Computed values

Compound  Symmetry  System  Theory  Result
ThCr2Si2-type BaRu2As2  I4/mmm  (101) surface, 7.8 Å film  DFT (PBEsol)  workfunction 4.2 eV
Zr2HfSe6  -  point defect As_Se in a sheet, 1/24 substitution  DFT (PBEsol)  length of lattice vector a 6.427 angstrom; vertical height h between the lowest and highest atoms 3.210 angstrom; mean dopant-site bond length (CN = 3) 2.625 angstrom; relative change in area per atom -1.004 %